{"compound": "Al2CS", "space_group": "P-3m1, no. 164", "system": "carriers: holes", "method": "a model fitted to full electron-phonon transport (PBEsol, on bands fitted to HSE06's)", "optimised power factor S²σ for hole doping (directional mean, model calibrated on full matrix elements) [μW/(cm K²)]": 9.7}
{"compound": "KMgP", "space_group": "P4/nmm, no. 129", "method": "a model fitted to full electron-phonon transport (PBEsol, on bands fitted to HSE06's, with spin-orbit coupling)", "optimised power factor S²σ for hole doping (directional mean, model calibrated on full matrix elements) [μW/(cm K²)]": 8.0}
{"compound": "CuPt-ordered GaAlAs2", "method": "a model fitted to full electron-phonon transport (PBEsol, on bands fitted to HSE06's, with spin-orbit coupling)", "optimised power factor S²σ for hole doping (directional mean, model calibrated on full matrix elements) [μW/(cm K²)]": 19, "maximum n-type power factor (direction-averaged, from a model fitted to full matrix elements) [μW/(cm K²)]": 18}
{"compound": "Zn2SnS4", "space_group": "I-4, no. 82", "system": "carriers: holes", "method": "a model fitted to full electron-phonon transport (PBEsol, on bands fitted to HSE06's, with spin-orbit coupling)", "optimised power factor S²σ for hole doping (directional mean, model calibrated on full matrix elements) [μW/(cm K²)]": 9.4}